formula; symmetry; theory; remark; E_form [eV/atom]
CaSe3; #25; DFT-PBEsol; -; -0.9
Hf3MoN4; #65; PET-MAD-S 1.6 (machine-learned potential); -; -1.5
YPbAsI2; #187; optB88-vdW; -; -0.7
Bi2InSbS6; #160; PBE+D3(BJ); -; -0.5
GeSiO3; #38; DFT-PBE; -; -1.9
Cs4HfTiCl12; #166; PET-OMat-S (machine-learned potential); -; -2.1
SrIn2; P6/mmm; DFT (LDA); doubtful: it relaxed to a cell whose proportions differ from the given one's by over 8%; -0.5
EuMnSi; #62; PBE+U; -; -0.1
CdPbSeTe; #156; DFT-PBE; doubtful: it includes the strain energy of another functional's geometry; -0.4
Ta2Te; #129; rev-vdW-DF2; -; -0.2
HfNb5N6; #162; DFT-PBE; -; -1.0
CoNiAl2; #10; MACE-MPA-0 (machine-learned potential); -; -0.3
Li2TaNbS6; #26; MACE-MPA-0 (machine-learned potential); -; -1.0
SbAlP2; R3m; PBE+SOC; doubtful: it includes the strain energy of another functional's geometry; -0.1
ZrSi7C5Ge3; #6; DFT (LDA); -; 0.1
NbSSe; #160; optB88-vdW; doubtful: it includes the strain energy of another functional's geometry; -1.0